Task: estimate the r2SCAN result for the Li_Al defect in Ta2AlC (P6_3/mmc).
Answer: magnetic moment of Li 0 μB, relaxation volume 1.1 Å³, shortest Li-Ta distance 2.87 Å and shortest Li-Al distance 3.01 Å